{"compound": "gallium antimonide", "system": "tin at the gallium position (Sn_{Ga}), net charge +1 e", "method": "r²SCAN", "distance between Sn and its 4 nearest Sb neighbours [angstrom]": 2.81, "Sn–Sb stretching force constant for the 4 nearest Sb neighbors [eV/Å²]": 5.7}